Simulation summary

Calculations on FeRh5Al6 intermetallic in Immm with r2SCAN yield a nearest neighbours (Fe–Al) of 2.50 Å and a nearest neighbours (Rh–Al) of 2.54 Å.
Calculations on the sodium protactinium uranium telluride Na3PaU2Te6 in C2/m with r2SCAN+rVV10 yield a nearest neighbours (Pa–Te) of 3.13 Å, a nearest neighbours (U–Te) of 3.15 Å and a nearest neighbours (Na–Te) of 3.19 Å.
Calculations on YNiSn3 in I4mm with r2SCAN yield a nearest neighbours (Ni–Sn) of 2.45 Å and a nearest neighbours (Y–Ni) of 3.20 Å.
Calculations on YZr3Rh4 intermetallic in R-3m with r2SCAN yield a nearest neighbours (Zr–Rh) of 2.62 Å and a nearest neighbours (Y–Rh) of 3.06 Å.
Calculations on the strontium calcium gallium germanide Sr2CaGa2Ge2 in Immm with r2SCAN yield a nearest neighbours (Ga–Ga) of 2.39 Å, a nearest neighbours (Ga–Ge) of 2.52 Å, a nearest neighbours (Sr–Ge) of 3.25 Å and a nearest neighbours (Ca–Ga) of 3.36 Å.
Calculations on Y3RuPt2InSn2 in Amm2 with r2SCAN yield a nearest neighbours (Ru–Sn) of 2.72 Å, a nearest neighbours (Ru–In) of 2.80 Å, a nearest neighbours (Pt–Sn) of 2.87 Å and a nearest neighbours (Y–Pt) of 3.00 Å.
With r2SCAN+rVV10, we obtain for C5H4BF3N2O3 in Pca21 a nearest neighbours (C–H) of 1.08 Å, a nearest neighbours (O–N) of 1.22 Å, a nearest neighbours (C–N) of 1.35 Å, a nearest neighbours (B–F) of 1.38 Å and a nearest neighbours (C–C) of 1.38 Å.
With r2SCAN+U, we obtain for CoTeO4 in P21/c a nearest neighbours (Te–O) of 1.87 Å and a nearest neighbours (Co–O) of 2.07 Å.
Calculations on Ac2SiO4(CO3) in P-1 with r2SCAN yield a nearest neighbours (C–O) of 1.28 Å, a nearest neighbours (Si–O) of 1.62 Å and a nearest neighbours (Ac–O) of 2.53 Å.
With r2SCAN, we obtain for L12 HfPt3 in Pm-3m a nearest neighbours (Hf–Pt) of 2.83 Å.
Calculations on LiGdNiSn in F-43m with r2SCAN yield a nearest neighbours (Gd–Ni) of 2.84 Å, a nearest neighbours (Li–Gd) of 2.84 Å and a nearest neighbours (Li–Sn) of 2.84 Å.
With r2SCAN, we obtain for the scandium ruthenium phosphide ScRu2P2 in I4/mmm a nearest neighbours (P–P) of 2.25 Å, a nearest neighbours (Ru–P) of 2.32 Å and a nearest neighbours (Sc–P) of 3.04 Å.
Calculations on the francium sodium europium fluoride Fr2NaEuF6 in Fm-3m with r2SCAN yield a nearest neighbours (Eu–F) of 2.24 Å, a nearest neighbours (Na–F) of 2.37 Å and a nearest neighbours (Fr–F) of 3.26 Å.
With r2SCAN, we obtain for Sc8CP3Te3 in R-3m a nearest neighbours (Sc–C) of 2.32 Å, a nearest neighbours (Sc–P) of 2.57 Å and a nearest neighbours (Sc–Te) of 2.96 Å.
Calculations on the scandium chromium germanide ScCrGe2 in Pbam with r2SCAN yield a nearest neighbours (Cr–Ge) of 2.47 Å, a nearest neighbours (Ge–Ge) of 2.49 Å and a nearest neighbours (Sc–Ge) of 2.76 Å.
Calculations on the potassium thallium cerium sulfide K3TlCe2S6 in C2/m with r2SCAN+rVV10 yield a nearest neighbours (Ce–S) of 2.57 Å, a nearest neighbours (K–S) of 3.06 Å and a nearest neighbours (Tl–S) of 3.08 Å.
Calculations on the cesium lutetium selenide CsLu5Se8 in C2/m with r2SCAN+rVV10 yield a nearest neighbours (Lu–Se) of 2.71 Å and a nearest neighbours (Cs–Se) of 3.75 Å.
Calculations on TaNi2Pd intermetallic in I4/mmm with r2SCAN yield a nearest neighbours (Ni–Pd) of 2.64 Å and a nearest neighbours (Ta–Ni) of 2.64 Å.
Calculations on Mg2Pt2In intermetallic in P4/mbm with r2SCAN yield a nearest neighbours (Mg–Pt) of 2.67 Å and a nearest neighbours (Pt–In) of 2.90 Å.
Calculations on the copper scandium telluride Cu2ScTe3 in C2/m with r2SCAN+rVV10 yield a nearest neighbours (Cu–Te) of 2.57 Å and a nearest neighbours (Sc–Te) of 2.85 Å.
Calculations on the potassium silver chloride K4Ag3Cl10 in I4/mmm with r2SCAN+rVV10 yield a nearest neighbours (Ag–Cl) of 2.51 Å and a nearest neighbours (K–Cl) of 3.06 Å.
With r2SCAN+rVV10, we obtain for K4(CO3)2·3H2O in C2/c a nearest neighbours (H–O) of 0.99 Å, a nearest neighbours (C–O) of 1.28 Å and a nearest neighbours (K–O) of 2.69 Å.
With r2SCAN, we obtain for ordered In0.4Ga0.6 in Fdd2 a nearest neighbours (Ga–Ga) of 2.69 Å and a nearest neighbours (In–Ga) of 2.83 Å.
Calculations on MgMnCm2O6 in P21/c with r2SCAN+U yield a nearest neighbours (Mn–O) of 1.90 Å, a nearest neighbours (Mg–O) of 2.05 Å and a nearest neighbours (Cm–O) of 2.33 Å.